Calculated properties

tBuOH adsorbed on fluorinated monoclinic HfO2(-111), with 18.3 F per nm², not dissociated, surface concentration 0.76E14 cm-2; HSE06-D3//r²SCAN+rVV10 (remark: not checked against measurements; the surface is metastable, as it has a lower form; a bond of the surface opens); adsorption energy (negative if bound) -1.44 eV
Ta [Im-3m], free-standing 0.48 nm thick (111) film, 5 atomic layers, 300 K, current along [10-1]; r2SCAN (remark: not checked against measurements; magnetic here, unlike the bulk, perhaps spuriously; functionals differ widely on its moments); ballistic conductance per unit width for a Fermi level shift of -0.2 eV 3.57 G₀/nm; ballistic conductance per unit width for a Fermi level shift of -0.1 eV 3.00 G₀/nm; ballistic conductance per unit width for a Fermi level shift of +0.1 eV 4.01 G₀/nm; ballistic conductance per unit width for a Fermi level shift of +0.2 eV 3.74 G₀/nm
amorphous In-Ga-Zn-O (In:Ga:Zn = 1:2:1), O atom (neighbours Ga at 1.96 Å (which has 5 O), In at 2.07 Å (5 O), In at 2.12 Å (6 O); 3.97 Å from the defect) at an O vacancy (charge 0; the missing O was bonded to 2 Ga and 1 Zn; nearest metals Zn at 1.6 Å, Ga at 1.6 Å, Ga at 1.6 Å, Ga at 3.1 Å and Ga at 3.3 Å); LAK with a full core hole on r²SCAN geometries (remark: such values missed their lab check; a learned potential made the glass); change in oxygen K-edge X-ray absorption onset energy from that of the same atom without the defect -0.86 eV; O K-edge XAS spectral centroid relative to that of the same atom in the absence of the defect -0.15 eV
gaseous HfCp(OH)2⁺, singlet, cation of: (cyclopentadienyl)dihydroxohafnium; ωB97X-D3(BJ); shortest central atom–ligand distance d(Hf–C) 2.445 angstrom; longest Hf–C distance from the central atom to a ligand 2.474 angstrom; center–ligand internuclear distance R(Hf–O) 1.892 angstrom; Cp–Hf–O bond angle 123 °; angle O-Hf-O 114 °
surface-bound Al(N(CH₃)₂)2 on Al₃Ti(110) with aluminum termination; optB88-vdW//rev-vdW-DF2 (remark: the same calculation in rev-vdW-DF2 missed its lab check); formation energy (reference phases: Al(s), CH₄(g), NH₃(g), H₂(g)) 0.88 eV
surface step CHCHCHCHC(ads) → CHCHCHC(ads) + CH(ads) on CsCl-structured RuSi(110) with mixed Ru/Si termination; rev-vdW-DF2 (remark: this method missed its lab check; the surface itself rearranges); Ea from the adsorbed reactant 1.14 eV
the reaction CHCCHC* → CCHC* + CH* on Rh(111); harmonic transition-state theory on RPBE//rev-vdW-DF2 (remark: a much lower path may exist); log10 of the rate constant of the forward reaction in s⁻¹ at 200 °C -0.3; log10 of the rate constant of the forward reaction in s⁻¹ at 300 °C 2.0; log10 of the rate constant of the forward reaction in s⁻¹ at 400 °C 3.6; log₁₀(k_−1/s⁻¹), reverse step, per site with θ = 1 for each reacting adsorbate, T = 300 °C 2.3
reaction O2* → 2 O* on Si-terminated hexagonal MoSi2(10-11); harmonic transition-state theory on rev-vdW-DF2 (remark: this method missed its lab check on barriers; a lower minimum than the products' lies just after the saddle; it probably has a faster way to split); log₁₀(k_−1/s⁻¹), reverse step, per site with θ = 1 for each reacting adsorbate, T = 300 °C -21.5
H + Si(OCH₃)₄ → H₂ + Si(OCH₂)(OCH₃)₃ (abstraction, gas phase); transition-state theory with Eckart tunneling on PW6B95-D3(BJ)//ωB97X-D3(BJ); log10 rate constant (cm3 molecule-1 s-1, 100 °C, high-P limit) -13.0; log10 rate constant (cm3 molecule-1 s-1, 200 °C, high-P limit) -12.5; log10 rate constant (cm3 molecule-1 s-1, 300 °C, high-P limit) -12.1; log10 rate constant (cm3 molecule-1 s-1, 400 °C, high-P limit) -11.8
H/Si(110) surface, H-covered everywhere but the reaction site, reaction B2H6(g) → BH3* + BH3(g) (dissociative adsorption) at two bonded surface atoms (bare Si and bare Si), 1.25 nm² surface cell; r²SCAN+rVV10 (remark: this method missed its lab check on barriers; the products lie above the transition state; the saddle covers only part of the step); energy barrier measured from the adsorbed state 0.23 eV; TS energy vs. separated reactants -0.11 eV; overall barrier height, largest energy difference between any state and a later, higher one, counting desorption 0.59 eV
clean Ru(0001), ordered monolayer of the phosphonic acid C6H7O3P (R-PO(OH)2 → RPO3H* + ½ H2, R = phenyl), 4.54 × 10¹⁴ molecules/cm², 2 per cell; optB88-vdW on rev-vdW-DF2 geometries (remark: not checked against measurements); monolayer formation energy per molecule from the uncoated substrate and the vapor (negative values favorable) -2.62 eV
amorphous In-Ga-Zn-O (In:Ga:Zn = 1:3:2), Ga atom (bonded to 4 O; 3.27 Å from the defect) at an O vacancy holding one H (charge +1; as H on metal; the missing O was bonded to 2 Ga and 1 Zn; nearest metals Ga at 2.0 Å, Ga at 2.0 Å, Zn at 2.9 Å, Ga at 3.2 Å and Ga at 3.3 Å); r2SCAN (remark: not checked against measurements; a learned potential made the glass; without the cell's charged background, about 0.2 eV higher per unit of positive charge; with the core hole its sign may differ); Ga 1s BE shift (initial state only) vs. mean Ga BE of the defect-free film -0.22 eV; initial-state Ga 1s core-level binding energy shift relative to the same atom in the defect-free structure 0.04 eV
Zn/Zr co-substituted wurtzite GaN with cation-site fractions of 8.33% Zn and 8.33% Zr, film orientation (0001), -2% biaxial strain, Ga₄₀Zn₄Zr₄N₄₈ simulation cell, one quasi-random structure; r2SCAN (remark: not checked against measurements); longitudinal bulk acoustic wave velocity along the c axis, open circuit 7.80 km/s
AlCl₃ on clean Au(111), not dissociated, surface concentration 0.86E14 cm-2; vdW-DF2 (remark: the same calculation in r2SCAN+rVV10 missed its lab check; the real surface's reconstruction is left out); adsorption energy relative to ½ Al₂Cl₆ -0.24 eV
lone V atom on a substrate-free pristine GaS single layer, at its adsorption site; r²SCAN+rVV10; QTAIM charge of V 1.17 e; m_Hirshfeld(V) 1.82 μB; net spin moment 1 μB; nearest-neighbor V–S distance 2.33 angstrom; nearest-neighbor V–Ga distance 2.36 angstrom
2×1 reconstruction of the clean Ge(001) surface, reaction Si (second layer) + Ge (top layer) → Si (top layer) + Ge (second layer) (direct exchange between the top two layers; the two bonded atoms swap places directly, with no adatom or vacancy to help), 2.56 nm² surface cell; transition-state theory on HSE06-D3(BJ)//r²SCAN+rVV10 (remark: not checked against measurements); log10[k(300 °C)/s⁻¹] -2.6; log10[k(400 °C)/s⁻¹] -0.2; log10[k(500 °C)/s⁻¹] 1.6